Task: estimate the r2SCAN meta-GGA result for Ir3Rh2Fe3 (104) (space group P4/mmm).
Answer: work function 5.0 eV

Task: estimate the r2SCAN meta-GGA result for SnPd2Ca2 (11-3) (space group C2/c).
Answer: work function 3.5 eV

Task: estimate the r2SCAN meta-GGA result for Zn15Mg2Y2 (01-12) (space group R-3m).
Answer: work function 4.0 eV

Task: estimate the r2SCAN meta-GGA result for the (21-1) surface of Re4Os4Ge3Si10 (space group C2/c).
Answer: work function 4.8 eV

Q: What does r2SCAN meta-GGA give for Ag3Mn (112) (space group Imma)?
A: The work function is 4.3 eV.

Task: estimate the r2SCAN meta-GGA result for MnB (114) (space group I4_1/amd).
Answer: work function 4.6 eV

Task: estimate the DFT (PBEsol) result for RhSm2Ca5 (201) (space group C2/m).
Answer: work function 2.8 eV

Task: estimate the r2SCAN meta-GGA result for RuMgN2 (100) (space group Pna2_1).
Answer: work function 3.7 eV

Q: What does r2SCAN meta-GGA give for the (111) surface of A15 Ta3Ge (space group Pm-3n)?
A: The work function is 4.0 eV.

Q: What does r2SCAN meta-GGA give for HfSc3Te4 (10-10) (space group P-3m1)?
A: The work function is 3.6 eV.

Task: estimate the r2SCAN meta-GGA result for Sn3V2Ti3 (10-11) (space group P6_3/mcm).
Answer: work function 4.1 eV

Q: What does r2SCAN meta-GGA give for Be3Mn (10-10) (space group P6_3/mmc)?
A: The work function is 4.7 eV.

Q: What does r2SCAN meta-GGA give for Ba3RbO2 (100) (space group P2_1/m)?
A: The work function is 2.1 eV.

Task: estimate the r2SCAN meta-GGA result for fcc Co (211).
Answer: work function 4.6 eV
Measurements on Co (fcc, Fm-3m) find a work function of 5 eV.

Task: estimate the r2SCAN+rVV10 result for the (101) surface of Sc4Se3S2 (space group C2/m).
Answer: work function 3.6 eV

Q: What does r2SCAN meta-GGA give for the (01-18) surface of CaSc3O4 (space group R-3m)?
A: The work function is 2.7 eV.

Task: estimate the r2SCAN meta-GGA result for D022 Al3Ta (101).
Answer: work function 4.4 eV
In experiments on Al3Ta (phase not stated), the work function is 3 eV (1500 K, approximate).

Q: What does r2SCAN meta-GGA give for Os3RuSi4 (211) (space group Im-3m)?
A: The work function is 5.0 eV.

Task: estimate the r2SCAN meta-GGA result for Cs6O (110) (space group I4/mmm).
Answer: work function 1.7 eV

Task: estimate the r2SCAN meta-GGA result for OsTa3 (310) (space group Pm-3n).
Answer: work function 4.2 eV

Task: estimate the r2SCAN meta-GGA result for BeTc5Si2 (321) (space group I4/mcm).
Answer: work function 4.5 eV

Q: What does r2SCAN meta-GGA give for Al2Cu6Si (103) (space group Immm)?
A: The work function is 4.7 eV.

Q: What does r2SCAN meta-GGA give for Ru3Ti2Sc (131) (space group Cmmm)?
A: The work function is 4.3 eV.

Task: estimate the DFT (PBEsol) result for Nb3Ti2Hf (30-1) (space group C2/m).
Answer: work function 4.4 eV

Q: What does r2SCAN meta-GGA give for SnPd2Mg (111) (space group Fm-3m)?
A: The work function is 3.6 eV.

Task: estimate the DFT (PBEsol) result for AlTa5Sb2 (101) (space group I4/mcm).
Answer: work function 4.4 eV

Q: What does r2SCAN meta-GGA give for L12 Au3Ag (111)?
A: The work function is 4.9 eV.

Task: estimate the r2SCAN meta-GGA result for the (10-11) surface of TiMo2C2 (space group P-3m1).
Answer: work function 3.9 eV

Q: What does r2SCAN meta-GGA give for Sc9Lu4Si2S11 (-212) (space group P-1)?
A: The work function is 2.8 eV.

Task: estimate the r2SCAN+rVV10 result for BiSb2Te3 (0001) (space group P-3m1).
Answer: work function 4.5 eV

Task: estimate the r2SCAN meta-GGA result for CuNb2Ti (110) (space group P4/nmm).
Answer: work function 4.5 eV

Q: What does r2SCAN meta-GGA give for the (10-10) surface of Ti2AlN (space group P63/mmc)?
A: The work function is 4.0 eV.